Computed values

| formula | symmetry | method | HSE06 electron DOS mass [m_e] |
|---|---|---|---|
| CdGeO₃ ilmenite | No. 148 | HSE06 with spin-orbit coupling where it matters, at 300 K | 0.24 |